perovskite SrHfO3:Ge (1 Ge_Hf per 8 f.u.), space group R-3, zero stress
functional: r2SCAN+rVV10
remark: not checked against measurements; functionals give different space groups
mean bond length of Sr: 2.718 Å
shortest bond of Sr: 2.493 Å
effective coordination number of Sr: 9.1
largest displacement of Sr from its ideal site: 0.12 Å
mean bond length of Hf: 2.069 Å
shortest bond of Hf: 2.048 Å

perovskite SrZrO3:C (1 C_Zr per 8 f.u.), stress-free P1 structure
functional: r2SCAN+rVV10
remark: not checked against measurements
mean bond length of Sr: 2.662 Å
shortest bond of Sr: 2.425 Å
effective coordination number of Sr: 7.7
largest displacement of Sr from its ideal site: 0.47 Å
mean bond length of Zr: 2.077 Å
shortest bond of Zr: 1.888 Å